Task: estimate the an independent-particle absorption spectrum (r²SCAN+rVV10, shifted to HSE06's gap) result for PdBrCl [P21/c].
Answer: electronic permittivity by independent particles 7.28, spread of the onset of absorption between polarisations 0.21 eV and calculated height of the onset of absorption above the band gap 0.05 eV

Task: estimate the r²SCAN with independent particles and HSE06's gap result for Rb₆(TeO₃)TeF₂ [Cm].
Answer: electronic permittivity by independent particles 3.16, Abbe number 14.1, spread of the onset of absorption between polarisations 0.18 eV, limiting solar efficiency of a film 500 nm thick 1.9 % and absorption coefficient at 589 nm 0.00 per μm

When ZnSnAs2 (I-42d) is measured, the electronic permittivity is 13 (in the basal plane).
Q: What does r²SCAN with independent particles and r²SCAN's gap give for chalcopyrite zinc tin diarsenide?
A: The electronic permittivity by independent particles is 14.34 and the spread of the onset of absorption between polarisations is 0.01 eV.

Task: estimate the r²SCAN with independent particles and HSE06's gap result for Ca₂MgGaN₃ [Cm] (gap: HSE06, wavelength: 589, thickness: 500).
Answer: electronic permittivity by independent particles 5.35

Task: estimate the an independent-particle absorption spectrum (r²SCAN+D4, shifted to HSE06's gap) result for TiOCl₂ (titanium dichloride oxide) [Immm].
Answer: electronic permittivity by independent particles 4.84, long-wave birefringence by independent particles 0.399, long-wave refractive index by independent particles 2.20, Abbe number 11.3 and calculated height of the onset of absorption above the band gap 0.24 eV

Q: What does r²SCAN with independent particles and HSE06's gap give for Li₄Sr₃Ti₂N₆ [C2/m]?
A: The electronic permittivity by independent particles is 5.22, the Abbe number is 10.8, the spread of the onset of absorption between polarisations is 0.43 eV, the limiting solar efficiency of a film 500 nm thick is 5.9 % and the absorption coefficient at 589 nm is 0.00 per μm.

Q: What does r²SCAN+rVV10 with independent particles and HSE06's gap give for NaMgAs [P4/nmm]?
A: The electronic permittivity by independent particles is 7.16, the spread of the onset of absorption between polarisations is 0.44 eV, the limiting solar efficiency of a film 500 nm thick is 24.2 % and the absorption coefficient at 589 nm is 2.67 per μm.

Q: What does r²SCAN+rVV10 with independent particles and HSE06's gap give for titanite-type CaGe₂O₅ [C2/c]?
A: The electronic permittivity by independent particles is 3.34, the Abbe number is 51.1, the spread of the onset of absorption between polarisations is 0.47 eV and the absorption coefficient at 589 nm is 0.00 per μm.

Task: estimate the r²SCAN with independent particles and HSE06's gap result for Na₃Hg₆Sn₄F₂₃ [C2].
Answer: electronic permittivity by independent particles 3.11, spread of the onset of absorption between polarisations 0.12 eV, limiting solar efficiency of a film 500 nm thick 1.9 % and absorption coefficient at 589 nm 0.00 per μm

Task: estimate the r²SCAN+rVV10 with independent particles and HSE06's gap result for LiAlCl₄ (lithium aluminium chloride) [I-4] (gap: HSE06, wavelength: 589, thickness: 500).
Answer: electronic permittivity by independent particles 2.63

Q: What does r²SCAN with independent particles and HSE06's gap give for MgZn3S4 [P-43m]?
A: The electronic permittivity by independent particles is 4.85, the Abbe number is 20.6, the spread of the onset of absorption between polarisations is 0.00 eV, the limiting solar efficiency of a film 500 nm thick is 0.9 % and the absorption coefficient at 589 nm is 0.00 per μm.

Task: estimate the an independent-particle absorption spectrum (r²SCAN+rVV10, shifted to HSE06's gap) result for NaTaN₂ [R-3m].
Answer: electronic permittivity by independent particles 7.39, long-wave birefringence by independent particles 0.591, long-wave refractive index by independent particles 2.72, spread of the onset of absorption between polarisations 0.27 eV and calculated height of the onset of absorption above the band gap 0.69 eV